Computed values

hexagonal CdSe / r2SCAN+D3(BJ) / theoretical minimum vertical band gap 1.125 eV; vs experiment: band gap 1.74 eV (hexagonal)
Ge3SnS3Te in Amm2 / PET-OMAD-S (machine-learned potential) (remark: without LO-TO splitting) / top zone-centre optical mode 244 1/cm
RbKBa2Sb2 in P-6m2 / r2SCAN+SOC / theoretical minimum vertical band gap 0.956 eV
K<sub>5</sub>AuP<sub>2</sub> in #166 / MACE-MPA-0 (machine-learned potential) / formation energy per atom -0.4 eV atom⁻¹